4H-carborundum, platinum interstitial defect, total magnetic moment 0 μB for q = 0 and 1 μB for q = -1 by HSE06 hybrid DFT -> mass-weighted displacement ΔQ between the charge states (0/-1) 2.83 amu^½ Å, largest displacement of an atom between the charge states (0/-1) 0.31 Å
monoclinic HfO2 [P21/c], Sr on Hf's site, net spin 2 μB at charge +2 and 1 μB at charge +1, in a metastable form at charge +2 by DD-r2SCAN -> mass-weighted displacement ΔQ between the charge states (+2/+1) 3.60 amu^½ Å, largest displacement of an atom between the charge states (+2/+1) 0.18 Å
diamond cubic Si [Fd-3m], vacancy of Si next to interstitial O, net spin 0 μB at charge 0 and 1 μB at charge -1 by HSE06 hybrid DFT -> mass-weighted displacement ΔQ between the charge states (0/-1) 2.46 amu^½ Å, largest displacement of an atom between the charge states (0/-1) 0.21 Å
β-trisilicon tetranitride, boron replacing silicon, total magnetic moment 1 μB for q = 0 and 0 μB for q = -1 by r2SCAN meta-GGA -> mass-weighted displacement ΔQ between the charge states (0/-1) 0.98 amu^½ Å, largest displacement of an atom between the charge states (0/-1) 0.11 Å
InGaZnO4 [P2/m], Sn on Ga's site next to a vacancy of O, with its cations ordered, on the O site with 1 Ga + 3 In neighbours at a mean 2.15 Å, net spin 0 μB at charge +3 and 1 μB at charge +2, in a metastable form at charge +2 by DD-r2SCAN (remark: one charge is never the lowest (negative U); the pair isn't bound at some charges) -> mass-weighted displacement ΔQ between the charge states (+3/+2) 7.89 amu^½ Å, largest displacement of an atom between the charge states (+3/+2) 0.63 Å
near-interface V_N, Si3N4 on the polar faces of GaN, interface 2, GaN (000-1) (N face)/amorphous Si3N4, d = 4.0 Å into the Si3N4, site bonded to 3 Si atoms by HSE06 hybrid DFT (remark: one site in one model; the defect moves or rebonds away from this site; this method missed its lab check; includes rebonding) -> mass-weighted displacement ΔQ between the charge states (+1/-1) 5.8 amu^½ Å
beta-gallia [#12], tellurium replacing oxygen, O site with 3 Ga ligands, mean bond length 1.91 Å, net spin moment 0 μB when the charge is +2 and 1 μB when it is +1 by HSE06 hybrid DFT (remark: one charge is never the lowest (negative U)) -> mass-weighted displacement ΔQ between the charge states (+2/+1) 4.74 amu^½ Å, largest displacement of an atom between the charge states (+2/+1) 0.60 Å
wurtzite aluminium nitride, complex of yttrium replacing aluminum and the aluminum vacancy, net spin moment: 2 μB for charge -1, 1 μB for charge -2, metastable defect configuration for charge -2 by DD-r2SCAN -> mass-weighted displacement ΔQ between the charge states (-1/-2) 1.65 amu^½ Å, largest displacement of an atom between the charge states (-1/-2) 0.27 Å